Calculated properties

When the band of the bend of NH bonded to three Al (2 modes per cell) at the reacting site after the step N-H* + Hf(NEtMe)4 → N-Hf(NEtMe)3* + HNEtMe on AlN(10-10) surface with each top-layer Al capped by one NH2 and each top-layer N by one H (0.9 nm² supercell) is calculated with r2SCAN+rVV10 (remark: not checked against measurements; noisy force constants; the product may have lower forms), the infrared intensity (per cell, field normal to the surface) is 0.5 km/mol. When the band of the bend of OH bonded to Si (mixed with the motion of the slab's own bonds; the higher in wavenumber of 2 such; one mode per cell) at the reacting site before the step O-H* + Si(nPr)Cl3 → O-SiCl3* + C3H8 on low-cristobalite SiO2(101) (single-silanol coverage: 4.9 nm⁻²) (1.6 nm² supercell) is calculated with r2SCAN+rVV10 (remark: not checked against measurements), the infrared intensity (per cell, field normal to the surface) is 6.1 km/mol. When the band of the scissor of BH2 bonded to Si (one mode per cell) at the reacting site after the step BH3(g) → BH2* + H* (at two bonded surface atoms (bare Si and bare Si)) on otherwise H-covered Si(110) (1.3 nm² cell) is calculated with r2SCAN+rVV10 (remark: not checked against measurements; this method's intensities are noisy on Si and Ge, and weak ones by twofold or more; the product may have lower forms), the infrared intensity (per cell, field normal to the surface) is 11 km/mol. When the band of the symmetric C-H stretch of CH3 bonded to Si (3 modes per cell) at the reacting site after the step O-H* + SiMe3Cl → O-SiMe3* + HCl on hydroxylated monoclinic HfO2(-111), with 2.3 terminal OH and 2.3 bridging OH per nm² (1.3 nm² cell) is calculated with DFT-PBEsol (remark: not checked against measurements; the product may have lower forms; rough, from few k-points), the infrared intensity (per cell, summed over both in-plane directions) is 6.2 km/mol. When the band of the N-H stretch of weakly hydrogen-bonded NH bonded to two Si (one mode per cell) at the reacting site after the step N-H* + SiH2I2 → N-SiH2I* + HI on β-Si3N4(0001) with surface densities of 6.0 nm⁻² for NH2 and 6.0 nm⁻² for NH (1.5 nm² supercell) is calculated with DFT-PBEsol (remark: not checked against measurements; the product may have lower forms; rough, from few k-points), the infrared intensity (per cell, summed over both in-plane directions) is 82 km/mol. When the band of the bend of OH bonded to two Al (the higher in wavenumber of 2 such; 2 modes per cell) at the reacting site after the step O-H* + HfCl4 → O-HfCl3* + HCl on hydroxylated α-Al2O3(0001) slab bearing 15.3 bridging OH per square nanometer of surface (1.4 nm² supercell) is calculated with r2SCAN+rVV10 (remark: not checked against measurements; the product may have lower forms), the infrared intensity (per cell, field normal to the surface) is 37 km/mol. When the band of the antisymmetric C-H stretch of CH3 bonded to N (the lower in wavenumber of 2 such; 9 modes per cell) at the reacting site after the step O-H* + Hf(NMe2)4 → O-Hf(NMe2)3* + HNMe2 on OH/H-terminated Ge(100)-(2×1) (one of each per dimer, all OH on the same side of the dimer row) (1.3 nm² supercell) is calculated with DFT-PBEsol (remark: not checked against measurements; the product may have lower forms; rough, from few k-points), the infrared intensity (per cell, summed over both in-plane directions) is 400 km/mol.